1. gaseous IrCp(CO)(PMe3), name: carbonyl(cyclopentadienyl)(trimethylphosphine)iridium: binary-encounter-Bethe (BEB) theory on G0W0 levels//ωB97X-D3(BJ) (remark: not checked against measurements) 8 eV total electron ionisation (EI) cross-section 0.606 Å², 10 eV total electron ionisation (EI) cross-section 2.22 Å², 12 eV total electron ionisation (EI) cross-section 4.27 Å², 15 eV total electron ionisation (EI) cross-section 8.21 Å², 20 eV total electron ionisation (EI) cross-section 16.2 Å², 30 eV total electron ionisation (EI) cross-section 27.3 Å²
2. gaseous Y(SH)2, name: bis(sulfanyl)yttrium: binary-encounter-Bethe (BEB) theory on G0W0 levels//ωB97X-D3(BJ) (remark: not checked against measurements) 8 eV total electron ionisation (EI) cross-section 0.454 Å², 10 eV total electron ionisation (EI) cross-section 1.11 Å², 12 eV total electron ionisation (EI) cross-section 2.86 Å², 15 eV total electron ionisation (EI) cross-section 5.45 Å², 20 eV total electron ionisation (EI) cross-section 8.87 Å², 30 eV total electron ionisation (EI) cross-section 12.6 Å²
3. gaseous SiMe2(NH2), name: amidodimethylsilicon: binary-encounter-Bethe (BEB) theory on G0W0 levels//ωB97X-D3(BJ) (remark: not checked against measurements) 8 eV total electron ionisation (EI) cross-section 0.168 Å², 10 eV total electron ionisation (EI) cross-section 0.529 Å², 12 eV total electron ionisation (EI) cross-section 1.09 Å², 15 eV total electron ionisation (EI) cross-section 2.46 Å², 20 eV total electron ionisation (EI) cross-section 5.48 Å², 30 eV total electron ionisation (EI) cross-section 9.60 Å²
4. gaseous Fe(acac)2, name: bis(acetylacetonato)iron: binary-encounter-Bethe (BEB) theory on Hartree-Fock orbitals with an ωB97M-V threshold (remark: not checked against measurements) 8 eV total electron ionisation (EI) cross-section 0.0268 Å², 10 eV total electron ionisation (EI) cross-section 0.409 Å², 12 eV total electron ionisation (EI) cross-section 1.19 Å², 15 eV total electron ionisation (EI) cross-section 2.95 Å², 20 eV total electron ionisation (EI) cross-section 8.37 Å²
5. gaseous SiMe3, name: trimethylsilyl radical: binary-encounter-Bethe (BEB) theory on G0W0 levels//ωB97X-D3(BJ) (remark: not checked against measurements) 8 eV total electron ionisation (EI) cross-section 0.0774 Å², 10 eV total electron ionisation (EI) cross-section 0.443 Å², 12 eV total electron ionisation (EI) cross-section 0.963 Å², 15 eV total electron ionisation (EI) cross-section 2.31 Å², 20 eV total electron ionisation (EI) cross-section 5.65 Å², 30 eV total electron ionisation (EI) cross-section 10.1 Å²
6. gaseous Hf(NH3), name: amminehafnium: binary-encounter-Bethe (BEB) theory on G0W0 levels//ωB97X-D3(BJ) (remark: not checked against measurements) 8 eV total electron ionisation (EI) cross-section 3.61 Å², 10 eV total electron ionisation (EI) cross-section 5.90 Å², 12 eV total electron ionisation (EI) cross-section 7.58 Å², 15 eV total electron ionisation (EI) cross-section 9.35 Å², 20 eV total electron ionisation (EI) cross-section 11.2 Å², 30 eV total electron ionisation (EI) cross-section 12.9 Å²
7. gaseous BH(OiPr), name: hydrido(isopropoxo)boron: binary-encounter-Bethe (BEB) theory on G0W0 levels//ωB97X-D3(BJ) (remark: not checked against measurements) 8 eV total electron ionisation (EI) cross-section 0.0109 Å², 10 eV total electron ionisation (EI) cross-section 0.266 Å², 12 eV total electron ionisation (EI) cross-section 0.504 Å², 15 eV total electron ionisation (EI) cross-section 1.43 Å², 20 eV total electron ionisation (EI) cross-section 4.12 Å², 30 eV total electron ionisation (EI) cross-section 8.21 Å²
8. gaseous W(CO)4(PMe3), name: tetracarbonyl(trimethylphosphine)tungsten: binary-encounter-Bethe (BEB) theory on Hartree-Fock orbitals with an ωB97M-V threshold (remark: not checked against measurements) 8 eV total electron ionisation (EI) cross-section 0.402 Å², 10 eV total electron ionisation (EI) cross-section 1.82 Å², 12 eV total electron ionisation (EI) cross-section 3.15 Å², 15 eV total electron ionisation (EI) cross-section 5.15 Å², 20 eV total electron ionisation (EI) cross-section 10.0 Å², 30 eV total electron ionisation (EI) cross-section 18.6 Å²